DFT results

compound & space group & system & functional & remark & heat of formation [eV per atom] \\
\hline
intermetallic V6CrOsRu4 & Immm & - & DFT (r2SCAN) & - & -0.3 \\
intermetallic Ta7Ag & Im-3m & - & DFT (PBEsol) & - & 0.1 \\
sodium tantalum bromide (NaTaBr6) & C2/m & isolated sheet, 1 layer & PET-OMat-S+D3(BJ) (machine-learned potential) & - & -1.3 \\
Be3HgMgZnTe6 & Cm & - & MACE-MPA-0 (machine-learned potential) & - & -0.4 \\
Ca4Pd4AsP3 & Fmm2 & - & PET-OMat-S (machine-learned potential) & - & -1.0 \\
intermetallic Ca4MgIn3 & R-3m & - & DFT (LDA) & doubtful: it includes the strain energy of another functional's geometry & -0.5 \\
La2HFCl4 & C2/m & - & r2SCAN+D3(BJ) & - & -2.8 \\
intermetallic Ba3Rh & Cmcm & - & SevenNet-l3i5 (machine-learned potential) & - & -0.3 \\
In3Al4P2As5 & Cm & - & hybrid DFT (HSE06) & - & -0.5 \\
RbMnO2 & P-1 & - & DFT (PBEsol) & not the ground state & -1.6 \\
ordered Nb3Se0.75S0.25 & Fm-3 & - & SevenNet-l3i5 (machine-learned potential) & - & -0.3 \\
intermetallic CoAuIn3 & P3m1 & - & BEEF-vdW & doubtful: it includes the strain energy of another functional's geometry & 0.0 \\
Nb2Ru3In & P4/mmm & - & DFT (r2SCAN) & - & -0.3 \\
SbGaTe3 & P21/m & - & rVV10 & - & -0.2 \\
intermetallic BaIr2 & P4332 & - & r2SCAN-L & doubtful: it includes the strain energy of another functional's geometry & -0.4 \\
CaGe2O5 & Pbam & - & r2SCAN+D3(BJ) & - & -2.3 \\